Task: estimate the RPBE//rev-vdW-DF2 result for the step in which adsorbed CH3C(C)C(CH)CH3 and adsorbed O react to give adsorbed CH3C(C)C(C)CH3 and adsorbed OH on Ru(0001).
Answer: reaction barrier referenced to the separately adsorbed reactants 1.49 eV

Task: estimate the optB88-vdW//rev-vdW-DF2 result for the reaction CH3C(O)CHC(CH2)O* + O* → CH2C(O)CHC(CH2)O* + OH* on Rh(211) (remark: the same calculation in rev-vdW-DF2 missed its lab check; the barrier may be too low, as DFT didn't follow the whole path).
Answer: reaction barrier referenced to the separately adsorbed reactants 0.93 eV

Task: estimate the RPBE//rev-vdW-DF2 result for MoCl4* + Zn* → MoCl3* + ZnCl* on Mo(110) (14.3 Zn/nm² precoverage) (1.12 nm² surface supercell).
Answer: reaction barrier referenced to the separately adsorbed reactants 0.59 eV